Computed values

Formula  Symmetry  System  Method  Remark  Result
4H-SiC  -  Rh substitutional on Si (site 2 of 2), site fraction 1/16  DFT (LDA)  doubtful  net spin moment of the cell 0.001 μB; largest spin moment on one atom 0.000 μB
hexagonal NbAu2  P6/mmm, hexagonal  vanadium substitutional on Nb, site fraction 1/9  r²SCAN+D3(BJ)  doubtful  net spin moment of the cell 1.586 μB
tetragonal In4PAsSb2  I-42m, tetragonal  neutral Sb-site vacancy, 32-atom host supercell  DFT (r2SCAN)  doubtful: the moment doesn't fit the electron count, so bands are partly filled on this k-mesh  net spin moment of the cell 0.750 μB; largest spin moment on one atom 0.046 μB
In4Al3P7  R3m  neutral In vacancy (site 4 of 4), 42-atom cell  r²SCAN+D4  doubtful  net spin moment of the cell 1 μB
cubic Ba2MgIrO6  Fm-3m, cubic  Li substitutional on Mg, site fraction 1/4  DFT (PBEsol)  not the ground state; doubtful: the cells may be in different spin or electronic states, so their differences needn't come from the stated change  net spin moment of the cell 4.986 μB
triclinic SrPbTi2O6  P-1, triclinic  neutral Ti-site vacancy (site 1 of 2), 40-atom host supercell  DFT (r2SCAN)  doubtful  net spin moment of the cell 2 μB
orthorhombic K3NbSe2Te2  Fmm2, orthorhombic  Bi substitutional on Te, site fraction 1/8  mBEEF  -  net spin moment of the cell 0.999 μB; largest spin moment on one atom 0.358 μB
HfFe4Pt  F-43m  neutral Pt vacancy, 24-atom cell  rSCAN  doubtful  net spin moment of the cell 38.15 μB
monoclinic HNiOCl  Cm, monoclinic  Pd substitutional on Ni, site fraction 1/9  BEEF-vdW  -  net spin moment of the cell 14 μB; largest spin moment on one atom 1.529 μB
orthorhombic CaAgAsO4  Cmcm, orthorhombic  neutral As antisite on the Ag site, 28-atom host supercell  DFT (PBEsol)  -  net spin moment of the cell 2 μB; largest spin moment on one atom 0.626 μB
scheelite-type BaWO4  I4_1/a, tetragonal  Gd substitutional on W, site fraction 1/4  r²SCAN+SOC  -  net spin moment of the cell 3.977 μB; largest spin moment on one atom 6.686 μB; largest orbital moment on one atom, in size 0.018 μB
τ-MnAl  -  Lu substitutional on Mn, site fraction 1/16  DFT (PBEsol)  doubtful  net spin moment of the cell 33.42 μB
trigonal BaMnS2O8  P321, trigonal  neutral O-site vacancy (4-fold site), 36-atom host supercell  r²SCAN+rVV10  -  net spin moment of the cell 15 μB; largest spin moment on one atom 4.401 μB
3R-ScCuO2  -  Bi substitutional on Cu, site fraction 1/7  WC  -  net spin moment of the cell 1.982 μB
trigonal Hg2ZnSTe2  P3m1, trigonal  Cu substitutional on Hg (next to 4 Te), site fraction 1/8  DFT (PBEsol)  doubtful: the moment doesn't fit the electron count, so bands are partly filled on this k-mesh  net spin moment of the cell 0.639 μB; largest spin moment on one atom 0.083 μB
hexagonal K4Na2AsBi  P-6m2, hexagonal  Te substitutional on As, site fraction 1/4  DFT (r2SCAN)  doubtful  net spin moment of the cell 0.251 μB; largest spin moment on one atom 0.008 μB
LiNiSO4F  P-1  neutral S vacancy, 32-atom cell  DFT (PBEsol)  -  net spin moment of the cell 0.000 μB; largest spin moment on one atom 1.633 μB
monoclinic Co5IrPd6  Cm, monoclinic  short dopant–dopant distance  BEEF-vdW  doubtful  net spin moment of the cell 23.45 μB
trigonal Al3NP2  P3m1, trigonal  neutral P antisite on the Al site (site 1 of 6), 48-atom host supercell  vdW-DF-C09  doubtful  net spin moment of the cell 0.115 μB; largest spin moment on one atom 0.036 μB
trigonal ZnS  P3m1, trigonal  Bi substitutional on S (site 7 of 8), site fraction 1/24  PBEsol+D3(BJ)  doubtful: the moment doesn't fit the electron count, so bands are partly filled on this k-mesh  net spin moment of the cell 0.750 μB; largest spin moment on one atom 0.343 μB
Cd4ZnSeTe4  Cm  neutral Cd vacancy (site 3 of 4), 30-atom cell  DFT (r2SCAN)  doubtful: the moment doesn't fit the electron count, so bands are partly filled on this k-mesh  net spin moment of the cell 0.779 μB; largest spin moment on one atom 0.138 μB
BaSrCu  P1  Fe substituting for Cu (site 2 of 2), 1 in 12  DFT (PBEsol)  doubtful: the moment doesn't fit the electron count, so bands are partly filled on this k-mesh  net spin moment of the cell 1.167 μB; largest spin moment on one atom 2.237 μB
BaFe2P2O8  R-3  As substituting for P, 1 in 8  DFT (r2SCAN)  -  net spin moment of the cell 32 μB; largest spin moment on one atom 3.628 μB
trigonal Al6PAs3Sb2  P3m1, trigonal  neutral Al-site vacancy (site 6 of 6), 48-atom host supercell  DFT (r2SCAN)  doubtful  net spin moment of the cell 0.116 μB; largest spin moment on one atom 0.012 μB